DFT results

We ran PBEsol on NbWO4 [P-421m] and found that its density of states within about 0.4 eV of the Fermi level is 0.381 states/eV per atom.
We ran PW91 on zirconium germanide (Zr5Ge3) [#193] and found that its density of states within about 0.4 eV of the Fermi level is 0.507 states/eV per atom.